Computed values

H2O* → OH* + H* on acac-precovered Mo(110) (2.3 acac/nm²) (1.75 nm² cell, acac: acetylacetonate) was studied in harmonic transition-state theory on rev-vdW-DF2 (remark: this method missed its lab check on clean surfaces' barriers; the layer has a lower arrangement that the search missed; the barrier may be too high, as the path starts above the reactants' lowest state), where its base-10 logarithm of the forward reaction rate constant in s⁻¹ at 200 °C equals 7.8, its base-10 logarithm of the forward reaction rate constant in s⁻¹ at 300 °C equals 8.8 and its base-10 logarithm of the forward reaction rate constant in s⁻¹ at 400 °C equals 9.5.
A Ga atom (neighbours O at 1.85, 1.89 and 1.93 Å; H at 1.55 Å; nearest metal Ga at 3.06 Å; 1.55 Å from the defect) at interstitial H (charge -1; as H on metal; nearest metals Ga at 1.6 Å, Ga at 2.9 Å, In at 3.4 Å, In at 3.4 Å and Ga at 3.5 Å) in a-InGaO (In:Ga = 1:5) was studied in r2SCAN ΔSCF (remark: not checked against measurements; a learned potential made the glass; usually not the lowest form at this charge; without the cell's charged background, about 0.2 eV higher per unit of positive charge), where its Ga 2p binding energy relative to the average for gallium in the defect-free film equals -0.29 eV.
Within harmonic transition-state theory on rev-vdW-DF2, the reaction Rh(cyclo[C(CH2)CHCHCHCH])(chd)* → Rh(chd)* + cyclo[C(CH2)CHCHCHCH]* on Rh(111) (chd: 1,3-cyclohexadiene) (remark: this method missed its lab check on barriers; an adsorbate's ring lies on the surface, and has nearly left its metal; no saddle, as the path falls straight to the products) is found to have a base-10 logarithm of the forward reaction rate constant in s⁻¹ at 200 °C of 10.7, a base-10 logarithm of the forward reaction rate constant in s⁻¹ at 300 °C of 11.1 and a base-10 logarithm of the forward reaction rate constant in s⁻¹ at 400 °C of 11.3.
An O atom (bonded to 2 In and 2 Zn; 2.85 Å from the defect) at an O vacancy holding one H (charge +1; as H on metal; the missing O was bonded to 1 In and 3 Zn; nearest metals Zn at 2.0 Å, In at 2.2 Å, Zn at 2.3 Å, In at 3.0 Å and Zn at 3.1 Å) in amorphous In-Zn oxide (In:Zn = 1:1) was studied in HSE06 on r2SCAN geometries (remark: such values missed their lab check; a learned potential made the glass; includes a lasting rearrangement of the glass), where its ¹⁷O quadrupole coupling C_Q (eQV_zz/h) equals -1.49 MHz.